Calculated properties

HSE06 gives a pair made of a H interstitial defect and Hf-site W in monoclinic hafnium oxide (charge 0, spin 1/2, about C1 symmetry, nucleus: Hf with 7 O at 2.06 to 2.25 Å, 3.5 Å from the atom with the most spin) (remark: hardly checked against measurements for such a metal; the isotropic part lacks core polarization) a ¹⁷⁷Hf principal hyperfine coupling constant (smallest in magnitude) of 8.15 MHz, an intermediate-magnitude principal value of the ¹⁷⁷Hf hyperfine tensor of 8.75 MHz and a ¹⁷⁷Hf principal hyperfine coupling constant (largest in magnitude) of 9.08 MHz.